At the optB86b-vdW level, a bilayer of H-WSTe (S-W-Te from the bottom) in AbA CbC stacking (sites lettered from the bottom, anions in capitals) (remark: not checked against measurements) shows a calculated band gap Eg of 0.15 eV.
At the r2SCAN level, an O atom (bonded to 1 Ga and 3 Zn at 1.87 to 2.05 Å) in amorphous In-Ga-Zn oxide (In:Ga:Zn = 1:3:6) (defect-free, quenched sample 8) (remark: such values missed their lab check; a learned potential made the glass) shows a nuclear quadrupole coupling constant C_Q of ¹⁷O of 2.41 MHz and an electric-field-gradient (EFG) asymmetry η of 0.89.
According to rev-vdW-DF2//r2SCAN+rVV10, the ligand transfer F* + BCl3 → Cl* + BFCl2, which hands Cl to a top Ba atom (originally bonded to 7 F) on BaF2(111) slab (1.48 nm² cell) (remark: not checked against measurements) has an adsorption energy E_ads prior to reaction, with negative values for exothermic adsorption of -1.40 eV, an E_rxn, isolated reactants to isolated products of -0.77 eV, a reaction energy before product desorption, relative to the separated reactants of -1.05 eV and an E_des(product) of 0.28 eV.
According to PBEsol on HSE06 geometries, an O vacancy (charge +2; 5.4 Å into the amorphous SiO2 from the interface at the C face (000-1) of 4H-SiC; nearest its centre are Si at 2.5 Å, O at 2.5 Å and O at 2.5 Å) in a stack of nitrided SiO2 on the 4H-SiC{0001} faces (remark: atoms' shifts narrowly missed their lab check; one small model of the interface; not converged with the cell's size) has a defect-induced initial-state ΔEB(O 1s) for one atom at a distance of 4.0 Å from the defect center of 0.25 eV, a defect-induced initial-state ΔEB(Si 2p) for one atom at a distance of 4.1 Å from the defect center of 0.40 eV, a defect-induced initial-state ΔEB(O 1s) for one atom at a distance of 4.1 Å from the defect center of -0.08 eV and a defect-induced initial-state ΔEB(O 1s) for one atom at a distance of 4.2 Å from the defect center of 2.61 eV.
According to r2SCAN on r2SCAN+rVV10 geometries, the reaction Si-O + HBr → Si-Br + H-O of one molecule with one Si-O bond in amorphous carbon-doped silicon oxide (SiCOH) with a methyl/Si molar ratio of one third (represented by Si30C10O55H30) (at one 1.61 Å bond picked as typical, with the attacked Si bonded to 4 O, and the leaving O to 2 Si at an angle of 138° to the bond) (remark: barely checked against measurements; the glass is a bond-switching model; probably about 0.2 eV too low, to judge by coupled cluster on molecules) has an energy of the transition state with respect to the separated reactants (free molecule and glass) of 1.91 eV and an E_act with respect to the molecule's most favorable state next to the bond of 2.13 eV.
According to r2SCAN on r2SCAN+rVV10 geometries, a surface O atom (bonded to Hf, and to C of the adsorbate; 0.6 Å above the adsorbate-free surface's top heavy atom) beside intact adsorbed Cr(CO)6 on (-111)-oriented monoclinic HfO2 after surface hydroxylation (2.3 × 10¹⁴ terminal and 2.3 × 10¹⁴ bridging OH groups/cm²) (coverage 0.76 per nm²) (remark: a bond of the surface opens; less sure, as electrons probably drifted into a level that the hole pulls down) has a Bader charge on O in the core-hole state, including the charge of the hole of -0.74 e.
At the DD-PBE0 on HSE06 geometries level, a pair made of a B dopant on a Ge site and the F interstitial (B_{Ge}–F_{i}) in zinc-blende Si0.5Ge0.5 (an ordered alloy, charge -1, spin 1/2, about Cs symmetry, nucleus: B with 4 Si at 2.02 to 2.09 Å, part of the defect, 4.92 Å from the atom with the most spin) (remark: this charge is never the stable one; probably depends on the cell's size) shows a ¹¹B Fermi contact term A_iso of -0.09 MHz, a dipolar hyperfine coupling T of ¹¹B (A∥ = a_iso + 2T) of 0.18 MHz, a CQ(¹¹B) of -0.39 MHz and a Voronoi atomic spin population ρ of 0.001 electrons.
At the r2SCAN+rVV10 on r2SCAN geometries level, cleavage along the (111) plane of AlN (F-43m) (with a stepped cut in a cell of 6.18 × 6.18 Å at 60°) (remark: not checked against measurements; may depend on the slab's thickness) shows a relaxed W_sep (two-surface total, lowest-energy r2SCAN geometry found) of 6.44 J/m².
At the r2SCAN on HSE06 geometries level, a pair made of a F dopant on an O site and an Y dopant on a Ge site (F_{O}–Y_{Ge}) in alpha-quartz GeO2 (charge -1, spin 1/2, about C1 symmetry, nucleus: Ge with 3 O at 1.77 to 1.79 Å, with the most spin) (remark: this charge is never the stable one; the isotropic part lacks core polarization) shows an isotropic hyperfine coupling A_iso of the ⁷³Ge nucleus of -625 MHz and a ⁷³Ge dipolar hyperfine constant T (A∥ = a_iso + 2T) of -16.7 MHz.
At the r2SCAN+rVV10 on rev-vdW-DF2 geometries level, an ordered monolayer of the carboxylic acid C5H10O2 (R-COOH → RCOO* + ½ H2, R = butyl) on pristine (111) facet of Pd (4.36 molecules per nm², 2 per cell) (remark: this kind of calculation missed its lab check; r2SCAN+rVV10's magnetism here may be an artefact; such changes were mostly too negative) shows a work function difference (coated minus uncoated) of -1.15 eV.
At the r2SCAN+rVV10 level, one Mn adatom on O/TiN(111) (θ_O = 1 ML, O on the sites of the next N layer) (remark: an idealized termination) shows a shortest distance to an O atom at the transition state of the lowest-barrier hop of 2.06 Å, a height h at the TS of the most favorable hop, above the top atom of the clean surface of 1.59 Å, a net atomic charge from Bader analysis at the saddle of the easiest hop of 1.02 e and an unsigned Hirshfeld spin moment of the adatom in the transition state for the easiest hop of 5.34 μB.
According to LAK on r2SCAN geometries, a Ga atom (bonded to 4 O; to 5 O without the defect; 2.58 Å from the defect) at an O vacancy with one H 2.0 Å away (charge -1; as H on metal; the missing O was bonded to 1 In and 2 Ga; the metals nearest to the vacant site are In at 1.5 Å, Ga at 2.0 Å, Ga at 2.6 Å, Zn at 3.3 Å and Ga at 3.4 Å) in amorphous In-Ga-Zn oxide (In:Ga:Zn = 2:3:1) (remark: such values missed their lab check; a learned potential made the glass; it may ionize in a larger cell; metals trap two of the electrons, and in HSE06 such forms are almost never as stable as charge +1) has a ⁷¹Ga QCC (C_Q) of 16.4 MHz.
At the PBEsol on HSE06 geometries level, Bi on Si's site next to a vacancy of Si in diamond cubic Si (Fd-3m) (charge +1, spin 1, about Cs symmetry, nucleus: Si with 4 Si at 2.35 to 2.36 Å, 5.89 Å from the atom with the most spin, mean of 2 alike) (remark: the ground state is unsure; not a gapped ground state in this method; the isotropic part lacks core polarization) shows an A_iso(²⁹Si) of -5.25 MHz and an anisotropic part b of the silicon-29 hyperfine interaction (where A∥ = a + 2b) of -0.85 MHz.
According to HSE06 on r2SCAN geometries, an O atom (bonded to 1 In and 3 Zn; 3.11 Å from the defect) at interstitial H (charge -1; as H on metal; nearest metals Zn at 1.6 Å, Zn at 1.7 Å, In at 3.1 Å, In at 3.4 Å and Zn at 3.4 Å) in a-InGaZnO (In:Ga:Zn = 5:1:6) (remark: such values missed their lab check; a learned potential made the glass; usually not the lowest form at this charge; includes a lasting rearrangement of the glass) has a nuclear quadrupole coupling constant C_Q of ¹⁷O of -1.13 MHz.
According to G0W0@ωB97X-D3(BJ)//ωB97X-D3(BJ), gaseous C6HF5 (name: pentafluorobenzene) has a BE of occupied level 13 (levels counted from the highest, degeneracies grouped) of 18.7 eV, a BE of occupied level 14 (levels counted from the highest, degeneracies grouped) of 19.8 eV and a BE of occupied level 15 (levels counted from the highest, degeneracies grouped) of 20.0 eV.
At the RPBE//r2SCAN+rVV10 level, the etch step ClF3(g) → ClF (near the surface, with no covalent bond to it) + F (on 1 As) + F (on 1 In) (ClF3 breaking its Cl-F bond) on (110) face of In0.5Ga0.5As with no preadsorbed species (1.46 nm² cell) (remark: not checked against measurements; the alloy is an ordered stand-in) shows an adsorption energy ΔE_ads of the unreacted species (more negative = more strongly bound) of 0.06 eV.
According to RPBE, BeO (P6_3mc) (wurtzite structure, in tension along [2-1-10], other stresses relaxed) has a true stress at 1% tensile strain of 3.64 GPa, a true stress at 2.5% tensile strain of 8.64 GPa, a true stress at 5% tensile strain of 16.0 GPa, a true stress at 7.5% tensile strain of 22.2 GPa, a true stress at 10% tensile strain of 27.3 GPa and a true stress at 12.5% tensile strain of 31.5 GPa.
At the harmonic transition-state theory on rev-vdW-DF2 level, the reaction Pt(CH3)2(CO)2* → Pt(CH2)(CH3)(CO)2* + H* on Si-terminated PtSi(011) (axes b < a < c) precovered with 5.7 Cl per nm² (1.58 nm² cell) (remark: this method missed its lab check on clean surfaces' barriers; the surface itself rearranges; may be too fast, as any rise to the separated fragments isn't counted) shows a decadic logarithm of the forward rate coefficient in s⁻¹ at 200 °C of -4.5, a decadic logarithm of the forward rate coefficient in s⁻¹ at 300 °C of -1.7, a decadic logarithm of the forward rate coefficient in s⁻¹ at 400 °C of 0.2 and a log10 of the unblocked reaction probability per gas-surface encounter at 300 °C (no blocking by the layer) of -15.8.
According to r2SCAN, Ga migration by the vacancy mechanism in NbC (Fm-3m) (on C's site, paired with a vacancy of C) has a net atomic charge of Ga from Bader analysis, lowest-energy state of -0.79 e, a local magnetic moment on Ga in the most stable configuration of 0 μB, a defect relaxation volume in the ground state of 11.0 Å3 and a nearest gallium-niobium separation in the lowest-energy state of 2.44 Å.
At the r2SCAN level, an O atom (bonded to 2 In and 1 Ga; to 2 In and 2 Ga without the defect; 2.33 Å from the defect) at an O vacancy (charge +2; the missing O was bonded to 1 In, 2 Ga and 1 Zn; nearest metals Ga at 1.9 Å, Zn at 2.2 Å, In at 2.3 Å, Ga at 2.4 Å and Ga at 3.5 Å) in a-InGaZnO (In:Ga:Zn = 1:4:1) (remark: not checked against measurements; a learned potential made the glass; includes a lasting rearrangement of the glass; without the cell's charged background, about 0.2 eV higher per unit of positive charge; with the core hole its sign may differ) shows an initial-state O 1s core-level binding energy shift relative to the O average in the defect-free film of 0.26 eV and an initial-state O 1s core-level binding energy shift relative to the same atom in the defect-free structure of 0.11 eV.
At the r2SCAN level, a Zn atom (with a share of the trapped electrons; neighbours O at 1.98, 2.06 and 2.09 Å; nearest metal Zn at 2.60 Å; 1.67 Å from the defect) at an O vacancy (charge 0; the missing O was bonded to 1 In and 3 Zn; nearest metals Zn at 1.7 Å, Zn at 1.7 Å, Zn at 1.7 Å, In at 2.5 Å and In at 3.4 Å) in a-InZnO (In:Zn = 1:5) (remark: a learned potential made the glass) shows a change in atomic-sphere s occupancy Δns (same atom, with the defect minus without) of 0.08.
At the rev-vdW-DF2 level, the band of the O-H stretch of OH bonded to Si (one mode per cell) at the reacting site before the step O-SiMe3* + AlMe2(OiPr) → O-AlMe(OiPr)* + SiMe4 (earlier: SiMe3(NMe2) binds at O-H and loses NMe2 as HNMe2) on Q³ α-cristobalite SiO2(101) surface (4.9 SiOH nm⁻²) (1.6 nm² cell) (remark: such values missed their lab check in r2SCAN+rVV10) shows a wave number (harmonic) of 3653 1/cm.
At the binary-encounter-Bethe (BEB) theory on Hartree-Fock orbitals with an ωB97M-V threshold level, gaseous SiF4(py) (name: tetrafluoro(pyridine)silicon) (remark: this method missed its lab check) shows a peak value of the total electron ionisation cross-section Q_ion of 16.1 Å².
According to optB88-vdW//rev-vdW-DF2, HCOOH* dissociation into CHOH* + O* on the Mo(321) surface at an acac coverage of 1.8 nm⁻² (1.67 nm² cell, acac: acetylacetonate) (remark: the same calculation in rev-vdW-DF2 missed its lab check on clean surfaces' barriers; the layer has a lower arrangement that the search missed) has a forward barrier Ea,fwd, referenced to the adsorbed reactant of 0.66 eV and an activation barrier for the back reaction starting from separately adsorbed products of 1.83 eV.
At the rev-vdW-DF2 level, the reaction IrO(cod)* → Ir(cod)* + O* on Ir(100) (cod: 1,5-cyclooctadiene) shows a transition-state Ir–O bond length for the bond being broken of 2.63 Å, a magnitude of the imaginary frequency at the transition state in the rigid-slab approximation of 172 1/cm, a total net Bader charge of the adsorbed species in the TS geometry of -0.38 e and a ZPE correction to Ea,fwd of -0.04 eV.
At the r2SCAN level, Sn at the [1-100](11-24) STGB in hcp Ru (tilt axis [1-100], boundary plane (11-24)) (one solute atom per 0.65 nm²) (remark: this method missed its lab check) shows a minimum segregation energy over all sites, relative to a substitutional site in bulk Ru (negative if bound) of -1.13 eV.
At the LAK on r2SCAN geometries level, the O atom (of those within 4 Å) whose 1s level changes most at an O vacancy (charge 0) in a-InZnO (In:Zn = 5:1) (remark: such values missed their lab check; a learned potential made the glass; most sites may ionize in a larger cell; some sites aren't minima in HSE06; some sites include a lasting rearrangement of the glass) shows a ¹⁷O C_Q magnitude (mean of the 8 sites with 3 In and 1 Zn neighbors) of 2.30 MHz and a magnitude of the ¹⁷O quadrupole coupling constant C_Q (e²qQ/h), mean of 4 sites bonded to 4 In of 2.26 MHz.
At the ωB97X-D3(BJ) level, the protolytic elimination of HCl from NbCl5 + HBr to form NbBrCl4 in the gas phase shows a d(Nb-Cl) for the reacting bond of reactant 1 of 2.30 Å, a BO_Mayer(Nb–Cl) of the reacting bond in reactant 1 of 1.13, a q_Hirshfeld(Nb) in the first reactant of 0.74 e, an internuclear distance of the reacting H–Br bond in the second reactant of 1.42 Å and a Mayer bond order of the second reactant's reacting hydrogen–bromine bond of 0.99.
According to ωB97M-V/SMD//B3LYP-D4, aqueous H2O2/F⁻ oxidation of the Si-Ge bond in a SiH3-GeH3 cluster representing SiGe (3 further explicit waters, etchant at 1 mol/L, its parts already together, multistep oxidation) (remark: this method missed its lab check; ωB97M-V's barriers for Ge and SiGe are far above those from measured etch rates) has an activation free energy at 25 °C (largest rise from the reactants or any earlier minimum) of 103.0 kJ mol⁻¹ and a log10 of the Eyring rate constant per bond (s⁻¹) at 25 °C and 1 M preassociated etchant of -5.3.
At the LC-ωPBE-D3(BJ)/SMD//B3LYP-D4 level, the aqueous oxidation of the Si-Si bond of SiH(OH)-SiH2 in the ring SiH(OH)(SiH2)3 (a cluster model of amorphous silicon) by H2O2 (3 further explicit waters, etchant at 1 mol/L, multistep oxidation) (remark: this method missed its lab check; in ωB97M-V/SMD it lies below a neighboring minimum, so is no barrier from that side) shows a ΔG_TS1 referenced to the separate reactants (Si–O bond making and H transfer, T = 25 °C) of 61.0 kJ mol⁻¹.
According to r2SCAN on HSE06 geometries, a pair made of a Cl dopant on an O site and a Ta dopant on a Zr site (Cl_{O}–Ta_{Zr}) in baddeleyite (ZrO2) (charge +1, spin 1/2, on the O site with 3 Zr at a mean 2.09 Å, about C1 symmetry, nucleus: Ta with 6 O at 2.03 to 2.20 Å and 1 Cl at 2.37 Å, part of the defect and with the most spin) has a Voronoi atomic spin population ρ of 0.585 electrons.
At the r2SCAN level, an Os dopant on a N site (Os_{N}) in HfN (Fm-3m) shows a partial charge on osmium from Bader analysis of -2.13 e, an Os site moment, m(Os) of 0 μB, a defect relaxation volume of 18.2 Å3 and a shortest osmium-hafnium distance of 2.43 Å.